Computed values

Task: estimate the r2SCAN meta-GGA result for the Ar interstitial (Ar_i) in MgO.
Answer: d_min(Ar–O), q = 0 2.14 angstrom